Computed values

r²SCAN+rVV10 run on Rb₆H₅Cl in C2/m finished: nearest-neighbour bond length d(Rb–H) = 2.89 Å, nearest-neighbour bond length d(Rb–Cl) = 3.18 Å